Cu$_{2}$WO$_{4}$ (Fd$\bar{3}$m) by PBEsol => magnetic moment per atom 0.0 Bohr magnetons per atom
Tm2CdO2Cl4 (P-4m2) by r²SCAN+D4 (remark: 4f moments left out) => magnetic moment per atom 0.0 Bohr magnetons per atom
CuBeSe$_{2}$ (I$\bar{4}$2d) by PBEsol => magnetic moment per atom 0.0 Bohr magnetons per atom
Tm2ZrO5 (C2/m) by r²SCAN0 (remark: 4f moments left out) => magnetic moment per atom 0.0 Bohr magnetons per atom
CaNi$_{2}$O$_{4}$ (P2$_{1}$/m) by r2SCAN => magnetic moment per atom 0.0 Bohr magnetons per atom
LiZnAlP2 (I212121) by r²SCANh => magnetic moment per atom 0.0 Bohr magnetons per atom
LiGa3N3H (P3m1) by HSE06 => magnetic moment per atom 0.0 Bohr magnetons per atom
GaNbO$_{4}$ (P2/c) by r2SCAN => magnetic moment per atom 0.0 Bohr magnetons per atom